Computed values

At the rev-vdW-DF2 level, CH₃CO(a) → CH₃(a) + CO(a) on oxygen-precovered ruthenium (0001) at 13.8 O nm⁻² (supercell area of 1.02 nm²) (remark: the layer rearranges into a higher form than its reference, and a lower one may exist) shows a transition-state C–C bond length for the bond being broken of 1.86 Å, an imaginary frequency of the transition state (magnitude, rigid slab) of 387 cm⁻¹, a net QTAIM charge on the adsorbate in the transition state of 0.03 e and a zero-point vibrational energy correction to the forward reaction barrier of -0.04 eV.

According to ωB97M-V/SMD//B3LYP-D4 with no outer waters, the reaction of [Mg(H₂O)₆]²⁺ with C₂H₄NO₂⁻ in water to give [Mg(C₂H₄NO₂)(H₂O)₄]⁺ and 2 H₂O (ligand, in any protonation state: glycinate) (remark: this method missed its lab check; the method's mean absolute error on like measurements is 8.1 log units) has a decadic logarithm of the complexation constant at 25 °C of 8.7 and a ΔG°_rxn(25 °C) of -49.7 kJ/mol.

According to ωB97M-V//ωB97X-D3(BJ), gaseous MoOBr3 (name: tribromooxomolybdenum) has a Mo 4d component of the MO hosting the attached electron after geometry relaxation of the anion of 64 %, a Br 4p component of the MO hosting the attached electron after geometry relaxation of the anion of 29 %, an O 2p component of the MO hosting the attached electron after geometry relaxation of the anion of 4 % and a r_rms of the extra electron's orbital in the relaxed anion of 1.8 Å.

At the DFT-PBEsol level, the band of the antisymmetric C-H stretch of CH3 bonded to N (the 3rd highest in wavenumber of 3 such; 2 modes per cell) at the reacting site after the step O-H* + Mo(NtBu)2(NMe2)2 → O-Mo(NtBu)2(NMe2)* + HNMe2 on α-cristobalite SiO2(101) with 4.9 single silanols per nm² (1.6 nm² cell) (remark: not checked against measurements; the product may have lower forms; rough, from few k-points) shows an IR intensity per cell summed over both in-plane directions of 12 km/mol.